Relaxed structures from a DFT study of the etch step (*N)Si(OH)3 + H2O(g) → *NH + Si(OH)4(g) (H2O breaking the last Si-N back bond; once the site has reacted with 2 H2O) on amorphous Si3N4 with 4.3 NH2 and 4.3 NH per nm²

They can include metastable forms, forms that only their symmetry keeps from distorting, and reference structures, such as a clean host or a free molecule. Many lattices were held, and may come from another functional. Learned potentials proposed many of the starting structures, and made any amorphous part.

A slab (29 H, 45 N, 2 O and 31 Si atoms), relaxed in r2SCAN+rVV10 with the first 39 atoms held:
107
Lattice="10.7284 0 0 0.5929 10.8538 0 0 0 22.5" pbc="T T F"
H 2.188 4.547 6
H 5.754 2.33 6.18
H 10.494 4.261 6.169
H 3.997 7.335 6.398
H 6.981 8.052 6.418
H 3.483 2.948 6.589
H 6.258 10.457 6.727
H 5.228 4.859 6.786
Si 1.007 4.577 6.898
H 1.956 8.568 7.009
H 10.335 1.802 7.179
N 3.734 6.919 7.282
Si 5.192 1.868 7.478
N 3.711 2.662 7.536
N 8.811 6.255 7.483
H 2.967 10.382 7.474
N 5.474 0.144 7.553
H 8.732 0.884 7.606
H 11.187 8.916 7.608
N 0.959 6.191 7.706
Si 7.428 7.49 7.714
N 8.138 0.096 7.828
Si 4.791 5.75 7.882
Si 2.231 7.385 7.867
N 10.335 8.554 8.019
N 1.193 3.546 8.275
Si 10.277 6.88 8.401
N 3.258 10.443 8.433
Si 10.619 2.415 8.501
N 6.178 6.616 8.522
Si 6.697 0.455 8.707
N 6.376 2.136 8.839
Si 2.889 3.427 8.774
Si 9.291 9.658 8.783
Si 8.696 4.95 8.914
N 7.897 8.588 8.904
N 9.094 3.269 8.985
N 3.942 4.813 9.137
N 2.371 7.853 9.543
Si 2.255 0.783 9.637
N 0.538 1.141 9.562
Si 3.503 9.253 9.623
Si 7.462 3.051 9.829
N 9.809 5.976 9.79
N 7.273 4.753 9.867
N 3.051 2.265 10.005
N 5.001 8.619 9.985
Si 6.664 8.912 10.054
Si 6.443 6.206 10.208
N 9.661 10.436 10.302
N 7.117 10.534 10.346
Si 3.926 5.088 10.833
N 3.448 10.545 10.829
Si 10.485 0.304 10.874
Si 1.993 7.064 11.133
N 7.105 7.565 11.08
N 5.03 6.278 11.242
N 2.311 5.325 11.348
Si 10.075 5.79 11.447
N 7.682 2.574 11.47
Si 8.442 10.343 11.52
Si 3.678 2.434 11.6
N 4.655 3.781 11.58
Si 4.72 7.93 11.592
N 1 9.823 11.716
N 10.526 4.141 11.801
N 0.408 7.12 11.774
N 10.141 1.415 12.109
N 3.067 8.02 12.146
N 4.793 1.266 12.176
Si 9.316 2.892 12.243
Si 4.528 10.656 12.205
Si 1.43 4.161 12.431
N 8.993 8.889 12.432
H 5.102 3.995 12.469
N 8.775 6.04 12.526
Si 7.954 7.518 12.55
Si 10.689 8.645 12.469
N 5.425 9.23 12.494
Si 6.451 1.811 12.551
N 2.288 2.631 12.652
N 7.384 0.419 12.881
Si 2.24 9.439 12.855
H 10.36 1.068 13.034
H 8.652 5.355 13.265
H 5.762 9.047 13.437
N 3.273 10.708 13.443
H 7.909 10.736 13.734
Si 2.216 1.453 13.937
N 6.153 2.844 13.879
N 9.034 3.271 13.915
N 0.952 8.882 13.922
N 7.055 7.595 14.041
N 1.291 4.715 14.063
H 0.861 5.622 14.202
H 6.868 3.431 14.282
H 9.912 3.557 14.349
H 6.5 6.775 14.263
H 8.65 2.513 14.469
H 5.334 2.692 14.454
H 2.114 4.629 14.646
H 1.099 8.154 14.612
O 0.764 1.282 14.699
H 0.508 0.351 14.8
H 7.629 7.816 14.846
O 3.297 2.044 15.044
H 3.345 1.526 15.853

A slab (29 H, 45 N, 2 O and 31 Si atoms), relaxed in r2SCAN+rVV10 with the first 39 atoms held:
107
Lattice="10.7284 0 0 0.5929 10.8538 0 0 0 22.5" pbc="T T F"
H 2.188 4.547 6
H 5.754 2.33 6.18
H 10.494 4.261 6.169
H 3.997 7.335 6.398
H 6.981 8.052 6.418
H 3.483 2.948 6.589
H 6.258 10.457 6.727
H 5.228 4.859 6.786
Si 1.007 4.577 6.898
H 1.956 8.568 7.009
H 10.335 1.802 7.179
N 3.734 6.919 7.282
Si 5.192 1.868 7.478
N 3.711 2.662 7.536
N 8.811 6.255 7.483
H 2.967 10.382 7.474
N 5.474 0.144 7.553
H 8.732 0.884 7.606
H 11.187 8.916 7.608
N 0.959 6.191 7.706
Si 7.428 7.49 7.714
N 8.138 0.096 7.828
Si 4.791 5.75 7.882
Si 2.231 7.385 7.867
N 10.335 8.554 8.019
N 1.193 3.546 8.275
Si 10.277 6.88 8.401
N 3.258 10.443 8.433
Si 10.619 2.415 8.501
N 6.178 6.616 8.522
Si 6.697 0.455 8.707
N 6.376 2.136 8.839
Si 2.889 3.427 8.774
Si 9.291 9.658 8.783
Si 8.696 4.95 8.914
N 7.897 8.588 8.904
N 9.094 3.269 8.985
N 3.942 4.813 9.137
N 2.371 7.853 9.543
Si 2.254 0.784 9.638
N 0.537 1.147 9.575
Si 3.499 9.255 9.627
Si 7.466 3.05 9.828
N 9.812 5.967 9.785
N 7.275 4.753 9.873
N 3.059 2.262 9.998
N 4.999 8.623 9.989
Si 6.662 8.913 10.054
Si 6.442 6.208 10.208
N 9.669 10.434 10.303
N 7.123 10.532 10.346
Si 3.94 5.087 10.832
N 3.442 10.549 10.831
Si 10.494 0.293 10.889
Si 1.998 7.069 11.137
N 7.102 7.567 11.079
N 5.031 6.284 11.246
N 2.328 5.325 11.364
Si 10.08 5.777 11.439
N 7.701 2.557 11.463
N 4.703 3.777 11.543
Si 8.45 10.329 11.518
Si 3.714 2.437 11.577
Si 4.714 7.937 11.598
N 0.994 9.806 11.73
N 10.535 4.126 11.794
N 0.409 7.102 11.758
N 10.172 1.399 12.143
N 4.801 1.256 12.169
Si 9.332 2.871 12.238
N 3.064 8.027 12.153
Si 4.508 10.659 12.214
H 5.14 3.986 12.44
Si 1.445 4.155 12.415
N 8.994 8.873 12.427
Si 6.464 1.795 12.545
N 8.787 6.038 12.527
Si 7.953 7.511 12.545
Si 10.69 8.618 12.474
N 5.411 9.238 12.506
N 2.346 2.663 12.64
N 7.401 0.408 12.88
Si 2.214 9.435 12.895
H 10.32 1.002 13.065
H 8.588 5.32 13.215
H 5.763 9.056 13.443
N 3.239 10.729 13.453
H 7.947 10.733 13.739
Si 2.274 1.497 13.934
N 6.162 2.833 13.867
N 9.022 3.289 13.9
N 0.943 8.813 13.919
N 7.044 7.579 14.031
N 1.261 4.679 14.071
H 0.785 5.568 14.186
H 6.464 6.771 14.232
H 6.87 3.431 14.263
H 9.832 3.733 14.325
H 5.335 2.687 14.432
H 8.675 2.553 14.504
H 2.12 4.702 14.611
H 1.085 8.097 14.618
O 0.841 1.484 14.731
H 7.615 7.773 14.846
H 0.551 2.381 14.941
O 3.44 2.012 15.003
H 3.546 1.421 15.754

A slab (29 H, 45 N, 2 O and 31 Si atoms), relaxed in r2SCAN+rVV10 with the first 39 atoms held:
107
Lattice="10.7284 0 0 0.5929 10.8538 0 0 0 22.5" pbc="T T F"
H 2.188 4.547 6
H 5.754 2.33 6.18
H 10.494 4.261 6.169
H 3.997 7.335 6.398
H 6.981 8.052 6.418
H 3.483 2.948 6.589
H 6.258 10.457 6.727
H 5.228 4.859 6.786
Si 1.007 4.577 6.898
H 1.956 8.568 7.009
H 10.335 1.802 7.179
N 3.734 6.919 7.282
Si 5.192 1.868 7.478
N 3.711 2.662 7.536
N 8.811 6.255 7.483
H 2.967 10.382 7.474
N 5.474 0.144 7.553
H 8.732 0.884 7.606
H 11.187 8.916 7.608
N 0.959 6.191 7.706
Si 7.428 7.49 7.714
N 8.138 0.096 7.828
Si 4.791 5.75 7.882
Si 2.231 7.385 7.867
N 10.335 8.554 8.019
N 1.193 3.546 8.275
Si 10.277 6.88 8.401
N 3.258 10.443 8.433
Si 10.619 2.415 8.501
N 6.178 6.616 8.522
Si 6.697 0.455 8.707
N 6.376 2.136 8.839
Si 2.889 3.427 8.774
Si 9.291 9.658 8.783
Si 8.696 4.95 8.914
N 7.897 8.588 8.904
N 9.094 3.269 8.985
N 3.942 4.813 9.137
N 2.371 7.853 9.543
Si 2.253 0.783 9.637
N 0.537 1.149 9.579
Si 3.499 9.255 9.627
Si 7.464 3.052 9.826
N 9.809 5.969 9.785
N 7.274 4.754 9.87
N 3.067 2.26 9.991
N 4.999 8.622 9.99
Si 6.661 8.913 10.055
Si 6.443 6.21 10.21
N 9.666 10.438 10.303
N 7.123 10.533 10.346
Si 3.938 5.088 10.833
N 3.442 10.549 10.827
Si 10.492 0.294 10.893
Si 1.997 7.071 11.139
N 7.104 7.567 11.079
N 5.031 6.284 11.246
N 2.326 5.326 11.359
Si 10.076 5.78 11.439
N 7.685 2.57 11.471
Si 8.449 10.326 11.519
Si 3.699 2.436 11.575
N 4.697 3.778 11.569
Si 4.711 7.937 11.601
N 0.995 9.806 11.729
N 10.531 4.129 11.792
N 0.407 7.103 11.761
N 10.15 1.395 12.147
N 4.792 1.256 12.168
Si 9.332 2.877 12.245
N 3.062 8.03 12.155
Si 4.499 10.656 12.215
Si 1.442 4.153 12.411
N 8.994 8.876 12.428
Si 6.454 1.787 12.528
H 5.051 4.013 12.494
N 8.772 6.031 12.516
Si 7.952 7.512 12.549
Si 10.69 8.621 12.477
N 5.411 9.238 12.505
N 2.325 2.652 12.621
N 7.381 0.4 12.88
Si 2.213 9.442 12.903
H 10.364 1.032 13.07
H 8.641 5.354 13.259
N 3.238 10.736 13.448
H 5.739 9.056 13.451
H 7.932 10.72 13.736
N 6.189 2.818 13.912
N 9.048 3.295 13.914
N 0.939 8.821 13.92
Si 2.303 1.505 13.959
N 7.055 7.584 14.037
H 6.967 3.447 14.096
N 1.267 4.693 14.062
H 0.821 5.599 14.169
H 9.887 3.718 14.306
H 6.511 6.764 14.282
H 8.751 2.535 14.516
H 4.134 2.567 14.605
H 2.119 4.691 14.613
H 1.072 8.128 14.643
O 0.878 1.48 14.761
H 6.017 2.288 14.762
H 7.602 7.865 14.842
O 3.443 2.032 15.021
H 0.665 2.344 15.133

A slab (29 H, 45 N, 2 O and 31 Si atoms), relaxed in r2SCAN+rVV10 with the first 39 atoms held:
107
Lattice="10.7284 0 0 0.5929 10.8538 0 0 0 25" pbc="T T F"
H 2.188 4.547 6
H 5.754 2.33 6.18
H 10.494 4.261 6.169
H 3.997 7.335 6.398
H 6.981 8.052 6.418
H 3.483 2.948 6.589
H 6.258 10.457 6.727
H 5.228 4.859 6.786
Si 1.007 4.577 6.898
H 1.956 8.568 7.009
H 10.335 1.802 7.179
N 3.734 6.919 7.282
Si 5.192 1.868 7.478
N 3.711 2.662 7.536
N 8.811 6.255 7.483
H 2.967 10.382 7.474
N 5.474 0.144 7.553
H 8.732 0.884 7.606
H 11.187 8.916 7.608
N 0.959 6.191 7.706
Si 7.428 7.49 7.714
N 8.138 0.096 7.828
Si 4.791 5.75 7.882
Si 2.231 7.385 7.867
N 10.335 8.554 8.019
N 1.193 3.546 8.275
Si 10.277 6.88 8.401
N 3.258 10.443 8.433
Si 10.619 2.415 8.501
N 6.178 6.616 8.522
Si 6.697 0.455 8.707
N 6.376 2.136 8.839
Si 2.889 3.427 8.774
Si 9.291 9.658 8.783
Si 8.696 4.95 8.914
N 7.897 8.588 8.904
N 9.094 3.269 8.985
N 3.942 4.813 9.137
N 2.371 7.853 9.543
Si 2.255 0.783 9.636
N 0.538 1.141 9.562
Si 3.503 9.253 9.623
Si 7.463 3.051 9.828
N 9.809 5.976 9.79
N 7.273 4.753 9.866
N 3.051 2.265 10.005
N 5.001 8.62 9.985
Si 6.664 8.912 10.055
Si 6.444 6.206 10.208
N 9.661 10.435 10.302
N 7.117 10.534 10.346
Si 3.926 5.089 10.832
N 3.448 10.545 10.829
Si 10.485 0.304 10.874
Si 1.993 7.065 11.134
N 7.107 7.565 11.079
N 5.031 6.279 11.243
N 2.31 5.325 11.347
Si 10.075 5.79 11.447
N 7.683 2.574 11.469
Si 8.442 10.342 11.521
Si 3.678 2.434 11.599
N 4.655 3.782 11.58
Si 4.72 7.931 11.592
N 1 9.823 11.717
N 10.527 4.142 11.801
N 0.408 7.12 11.775
N 10.14 1.415 12.108
N 3.066 8.02 12.147
N 4.793 1.267 12.175
Si 9.317 2.893 12.242
Si 4.529 10.656 12.203
Si 1.431 4.161 12.43
N 8.992 8.888 12.435
Si 6.452 1.812 12.549
H 5.103 3.996 12.468
N 8.773 6.039 12.526
Si 7.954 7.517 12.55
Si 10.689 8.645 12.471
N 5.425 9.23 12.493
N 2.288 2.631 12.651
N 7.383 0.419 12.881
Si 2.24 9.44 12.856
H 10.364 1.072 13.034
H 8.653 5.354 13.266
H 5.759 9.05 13.438
N 3.274 10.709 13.442
H 7.914 10.74 13.736
Si 2.215 1.453 13.935
N 6.155 2.846 13.877
N 9.035 3.273 13.913
N 0.952 8.884 13.924
N 7.053 7.592 14.041
N 1.295 4.715 14.062
H 0.87 5.623 14.203
H 6.869 3.433 14.278
H 9.914 3.56 14.347
H 6.498 6.771 14.261
H 8.651 2.516 14.468
H 5.336 2.694 14.453
H 2.117 4.622 14.646
H 1.099 8.158 14.615
O 0.761 1.28 14.694
H 0.506 0.349 14.795
H 7.627 7.813 14.846
O 3.294 2.045 15.045
H 3.337 1.526 15.854

A slab (31 H, 45 N, 3 O and 31 Si atoms), relaxed in r2SCAN+rVV10 with the first 39 atoms held:
110
Lattice="10.7284 0 0 0.5929 10.8538 0 0 0 25" pbc="T T F"
H 2.188 4.547 6
H 5.754 2.33 6.18
H 10.494 4.261 6.169
H 3.997 7.335 6.398
H 6.981 8.052 6.418
H 3.483 2.948 6.589
H 6.258 10.457 6.727
H 5.228 4.859 6.786
Si 1.007 4.577 6.898
H 1.956 8.568 7.009
H 10.335 1.802 7.179
N 3.734 6.919 7.282
Si 5.192 1.868 7.478
N 3.711 2.662 7.536
N 8.811 6.255 7.483
H 2.967 10.382 7.474
N 5.474 0.144 7.553
H 8.732 0.884 7.606
H 11.187 8.916 7.608
N 0.959 6.191 7.706
Si 7.428 7.49 7.714
N 8.138 0.096 7.828
Si 4.791 5.75 7.882
Si 2.231 7.385 7.867
N 10.335 8.554 8.019
N 1.193 3.546 8.275
Si 10.277 6.88 8.401
N 3.258 10.443 8.433
Si 10.619 2.415 8.501
N 6.178 6.616 8.522
Si 6.697 0.455 8.707
N 6.376 2.136 8.839
Si 2.889 3.427 8.774
Si 9.291 9.658 8.783
Si 8.696 4.95 8.914
N 7.897 8.588 8.904
N 9.094 3.269 8.985
N 3.942 4.813 9.137
N 2.371 7.853 9.543
Si 2.257 0.784 9.636
N 0.538 1.149 9.586
Si 3.488 9.259 9.641
Si 7.468 3.047 9.832
N 9.793 5.983 9.784
N 7.273 4.748 9.867
N 3.082 2.245 9.987
N 4.992 8.644 10.017
Si 6.66 8.906 10.047
Si 6.442 6.202 10.209
N 7.11 10.529 10.345
N 9.663 10.45 10.314
Si 3.916 5.095 10.827
Si 10.497 0.293 10.901
N 3.4 10.55 10.861
Si 1.968 7.074 11.102
N 7.098 7.566 11.069
N 5.028 6.273 11.225
N 2.286 5.361 11.275
Si 10.018 5.805 11.441
N 7.69 2.563 11.476
Si 8.427 10.334 11.516
Si 3.651 2.436 11.608
N 4.61 3.793 11.619
Si 4.725 7.914 11.609
N 11.106 7.115 11.75
N 10.487 4.163 11.787
N 0.969 9.799 11.765
N 3.054 7.979 12.131
N 4.752 1.253 12.202
N 10.238 1.433 12.168
Si 4.483 10.637 12.243
Si 9.326 2.894 12.257
Si 1.403 4.286 12.378
N 8.95 8.884 12.429
H 1.5 2.04 12.531
H 5.077 4.01 12.497
N 8.728 6.046 12.533
Si 10.641 8.614 12.481
N 5.43 9.209 12.543
Si 6.433 1.802 12.556
N 2.226 2.767 12.558
Si 7.894 7.519 12.577
N 7.405 0.431 12.881
Si 2.209 9.335 12.879
H 10.168 0.946 13.058
H 8.639 5.349 13.267
H 5.388 9.036 13.545
N 3.275 10.513 13.508
H 7.905 10.731 13.722
N 6.133 2.836 13.883
N 9.044 3.276 13.927
N 0.915 8.767 13.939
N 1.272 4.875 13.999
N 6.998 7.446 14.047
H 0.903 5.81 14.118
H 2.765 2.377 14.295
H 6.858 3.406 14.292
H 9.901 3.628 14.356
H 8.666 2.539 14.512
H 5.363 2.617 14.504
H 2.069 4.744 14.61
H 7.128 6.618 14.611
H 1.053 7.997 14.584
H 6.91 8.253 14.646
Si 2.624 0.337 15.076
O 3.115 1.89 15.081
H 1.191 10.327 15.261
O 1.094 0.224 15.638
O 4.29 10.344 15.993
H 4.395 10.631 16.903

A slab (31 H, 45 N, 3 O and 31 Si atoms), relaxed in r2SCAN+rVV10 with the first 39 atoms held:
110
Lattice="10.7284 0 0 0.5929 10.8538 0 0 0 25" pbc="T T F"
H 2.188 4.547 6
H 5.754 2.33 6.18
H 10.494 4.261 6.169
H 3.997 7.335 6.398
H 6.981 8.052 6.418
H 3.483 2.948 6.589
H 6.258 10.457 6.727
H 5.228 4.859 6.786
Si 1.007 4.577 6.898
H 1.956 8.568 7.009
H 10.335 1.802 7.179
N 3.734 6.919 7.282
Si 5.192 1.868 7.478
N 3.711 2.662 7.536
N 8.811 6.255 7.483
H 2.967 10.382 7.474
N 5.474 0.144 7.553
H 8.732 0.884 7.606
H 11.187 8.916 7.608
N 0.959 6.191 7.706
Si 7.428 7.49 7.714
N 8.138 0.096 7.828
Si 4.791 5.75 7.882
Si 2.231 7.385 7.867
N 10.335 8.554 8.019
N 1.193 3.546 8.275
Si 10.277 6.88 8.401
N 3.258 10.443 8.433
Si 10.619 2.415 8.501
N 6.178 6.616 8.522
Si 6.697 0.455 8.707
N 6.376 2.136 8.839
Si 2.889 3.427 8.774
Si 9.291 9.658 8.783
Si 8.696 4.95 8.914
N 7.897 8.588 8.904
N 9.094 3.269 8.985
N 3.942 4.813 9.137
N 2.371 7.853 9.543
Si 2.257 0.784 9.636
N 0.538 1.15 9.589
Si 3.49 9.258 9.638
Si 7.469 3.046 9.831
N 9.797 5.981 9.783
N 7.272 4.746 9.864
N 3.08 2.245 9.988
N 4.992 8.635 10.003
Si 6.66 8.906 10.052
Si 6.446 6.202 10.208
N 9.662 10.444 10.317
N 7.112 10.53 10.344
Si 3.917 5.097 10.827
Si 10.497 0.292 10.901
N 3.402 10.549 10.859
Si 1.966 7.075 11.103
N 7.109 7.561 11.067
N 5.033 6.273 11.23
N 2.287 5.363 11.276
Si 10.023 5.799 11.439
N 7.692 2.564 11.477
Si 8.425 10.335 11.52
Si 3.65 2.435 11.609
N 4.606 3.794 11.622
Si 4.719 7.917 11.601
N 10.495 4.16 11.789
N 11.105 7.113 11.757
N 0.972 9.802 11.77
N 3.053 7.98 12.131
N 4.754 1.256 12.203
N 10.234 1.432 12.167
Si 4.487 10.639 12.237
Si 9.328 2.897 12.259
Si 1.411 4.282 12.381
N 8.955 8.886 12.442
H 1.493 2.032 12.514
H 5.077 4.005 12.499
N 8.717 6.028 12.514
Si 10.647 8.617 12.487
N 5.44 9.218 12.504
Si 6.433 1.807 12.555
N 2.223 2.756 12.557
Si 7.909 7.514 12.571
N 7.401 0.433 12.883
Si 2.216 9.342 12.883
H 10.134 0.933 13.047
H 8.682 5.378 13.293
H 5.538 9.041 13.5
N 3.284 10.517 13.51
H 7.872 10.731 13.72
N 6.136 2.854 13.874
N 9.054 3.27 13.931
N 0.923 8.771 13.944
N 1.297 4.872 14.002
H 0.991 5.828 14.129
N 7.037 7.5 14.06
H 2.762 2.293 14.271
H 6.877 3.407 14.28
H 9.905 3.635 14.359
H 8.673 2.537 14.519
H 5.392 2.614 14.52
H 6.909 6.614 14.529
H 2.068 4.671 14.626
H 1.059 7.995 14.583
H 7.202 8.232 14.736
Si 2.815 0.258 15.115
O 3.126 1.853 15.076
H 1.42 10.169 15.409
O 4.71 10.472 15.894
O 2.05 10.705 15.924
H 4.496 9.819 16.563

A slab (31 H, 45 N, 3 O and 31 Si atoms), relaxed in r2SCAN+rVV10 with the first 39 atoms held:
110
Lattice="10.7284 0 0 0.5929 10.8538 0 0 0 25" pbc="T T F"
H 2.188 4.547 6
H 5.754 2.33 6.18
H 10.494 4.261 6.169
H 3.997 7.335 6.398
H 6.981 8.052 6.418
H 3.483 2.948 6.589
H 6.258 10.457 6.727
H 5.228 4.859 6.786
Si 1.007 4.577 6.898
H 1.956 8.568 7.009
H 10.335 1.802 7.179
N 3.734 6.919 7.282
Si 5.192 1.868 7.478
N 3.711 2.662 7.536
N 8.811 6.255 7.483
H 2.967 10.382 7.474
N 5.474 0.144 7.553
H 8.732 0.884 7.606
H 11.187 8.916 7.608
N 0.959 6.191 7.706
Si 7.428 7.49 7.714
N 8.138 0.096 7.828
Si 4.791 5.75 7.882
Si 2.231 7.385 7.867
N 10.335 8.554 8.019
N 1.193 3.546 8.275
Si 10.277 6.88 8.401
N 3.258 10.443 8.433
Si 10.619 2.415 8.501
N 6.178 6.616 8.522
Si 6.697 0.455 8.707
N 6.376 2.136 8.839
Si 2.889 3.427 8.774
Si 9.291 9.658 8.783
Si 8.696 4.95 8.914
N 7.897 8.588 8.904
N 9.094 3.269 8.985
N 3.942 4.813 9.137
N 2.371 7.853 9.543
Si 2.256 0.783 9.637
N 0.536 1.148 9.588
Si 3.489 9.26 9.64
Si 7.469 3.046 9.832
N 9.795 5.981 9.782
N 7.271 4.746 9.864
N 3.08 2.244 9.987
N 4.992 8.638 10.007
Si 6.66 8.906 10.051
Si 6.445 6.202 10.208
N 9.663 10.442 10.317
N 7.112 10.53 10.345
Si 3.918 5.097 10.827
Si 10.497 0.288 10.903
N 3.402 10.55 10.863
Si 1.965 7.073 11.1
N 7.108 7.561 11.066
N 5.033 6.273 11.23
N 2.286 5.362 11.272
Si 10.019 5.798 11.437
N 7.693 2.561 11.476
Si 8.425 10.333 11.52
Si 3.651 2.436 11.606
N 4.608 3.793 11.619
Si 4.719 7.917 11.602
N 10.491 4.16 11.786
N 11.103 7.111 11.752
N 0.971 9.795 11.769
N 3.052 7.976 12.13
N 4.749 1.256 12.209
N 10.238 1.429 12.166
Si 9.329 2.892 12.26
Si 4.481 10.639 12.251
Si 1.406 4.287 12.376
N 8.951 8.884 12.442
H 1.492 2.042 12.513
H 5.08 4.006 12.496
N 8.716 6.028 12.515
Si 10.642 8.612 12.483
N 5.433 9.215 12.515
Si 6.432 1.804 12.555
N 2.223 2.765 12.552
Si 7.904 7.512 12.572
N 7.398 0.429 12.882
Si 2.212 9.33 12.883
H 10.201 0.956 13.065
H 8.68 5.377 13.293
H 5.499 9.024 13.511
N 3.278 10.506 13.519
H 7.897 10.736 13.726
N 6.14 2.849 13.876
N 9.057 3.262 13.934
N 0.915 8.762 13.941
N 1.287 4.878 13.997
H 0.952 5.825 14.12
N 7.023 7.481 14.052
H 2.754 2.395 14.266
H 6.885 3.393 14.287
H 9.913 3.623 14.356
H 8.701 2.513 14.517
H 5.382 2.625 14.51
H 6.892 6.591 14.511
H 2.069 4.708 14.616
H 1.049 8 14.595
H 7.136 8.215 14.736
Si 2.526 0.378 15.06
O 3.075 1.91 15.067
H 1.081 10.403 15.164
O 0.944 0.352 15.484
O 4.054 10.368 16.099
H 4.033 10.647 17.017

A slab (33 H, 45 N, 4 O and 31 Si atoms), relaxed in r2SCAN+rVV10 with the first 39 atoms held:
113
Lattice="10.7284 0 0 0.5929 10.8538 0 0 0 25" pbc="T T F"
H 2.188 4.547 6
H 5.754 2.33 6.18
H 10.494 4.261 6.169
H 3.997 7.335 6.398
H 6.981 8.052 6.418
H 3.483 2.948 6.589
H 6.258 10.457 6.727
H 5.228 4.859 6.786
Si 1.007 4.577 6.898
H 1.956 8.568 7.009
H 10.335 1.802 7.179
N 3.734 6.919 7.282
Si 5.192 1.868 7.478
N 3.711 2.662 7.536
N 8.811 6.255 7.483
H 2.967 10.382 7.474
N 5.474 0.144 7.553
H 8.732 0.884 7.606
H 11.187 8.916 7.608
N 0.959 6.191 7.706
Si 7.428 7.49 7.714
N 8.138 0.096 7.828
Si 4.791 5.75 7.882
Si 2.231 7.385 7.867
N 10.335 8.554 8.019
N 1.193 3.546 8.275
Si 10.277 6.88 8.401
N 3.258 10.443 8.433
Si 10.619 2.415 8.501
N 6.178 6.616 8.522
Si 6.697 0.455 8.707
N 6.376 2.136 8.839
Si 2.889 3.427 8.774
Si 9.291 9.658 8.783
Si 8.696 4.95 8.914
N 7.897 8.588 8.904
N 9.094 3.269 8.985
N 3.942 4.813 9.137
N 2.371 7.853 9.543
Si 2.265 0.79 9.642
N 0.547 1.164 9.602
Si 3.488 9.258 9.639
Si 7.462 3.048 9.832
N 9.796 5.981 9.783
N 7.273 4.748 9.865
N 3.09 2.252 9.992
N 4.99 8.635 10.004
Si 6.658 8.901 10.049
Si 6.446 6.202 10.207
N 9.673 10.448 10.313
N 7.113 10.526 10.34
Si 3.924 5.092 10.822
Si 10.504 0.306 10.907
N 3.405 10.55 10.862
Si 1.976 7.068 11.11
N 7.113 7.557 11.062
N 5.032 6.271 11.23
N 2.301 5.35 11.302
Si 10.028 5.801 11.439
N 7.669 2.574 11.481
Si 8.429 10.323 11.504
Si 3.668 2.444 11.613
N 4.668 3.785 11.581
Si 4.718 7.913 11.603
N 11.113 7.114 11.748
N 10.491 4.156 11.782
N 0.982 9.815 11.777
N 3.055 7.982 12.136
N 4.759 1.249 12.185
N 10.178 1.425 12.185
Si 4.496 10.631 12.229
Si 9.313 2.913 12.251
Si 1.405 4.267 12.399
N 8.962 8.881 12.417
Si 6.43 1.781 12.546
H 5.086 4.08 12.454
N 8.738 6.042 12.534
Si 10.654 8.616 12.476
N 5.458 9.209 12.494
N 2.302 2.81 12.595
Si 7.906 7.518 12.569
N 7.419 0.425 12.874
H 9.733 0.861 12.911
Si 2.22 9.346 12.902
H 1.752 2.037 12.959
H 8.641 5.351 13.27
H 5.531 9.054 13.494
N 3.315 10.504 13.529
H 7.865 10.715 13.702
N 9.01 3.286 13.924
N 0.91 8.786 13.94
N 6.132 2.653 14.01
N 1.209 4.854 14.015
N 7.019 7.469 14.046
H 0.784 5.765 14.13
H 5.186 2.951 14.206
H 6.813 3.324 14.344
H 9.853 3.676 14.348
H 0.078 1.113 14.384
H 8.682 2.527 14.514
H 2.01 4.77 14.627
H 7.146 6.642 14.612
H 1.054 8.058 14.63
H 6.953 8.278 14.647
H 0.577 10.517 14.871
H 5.248 0.903 15.051
O 4.876 0.017 15.184
O 10.659 0.595 15.188
Si 3.844 10.652 15.158
O 3.549 9.182 15.829
H 1.575 0.997 15.881
O 2.552 1.014 15.97
H 3.614 9.138 16.786
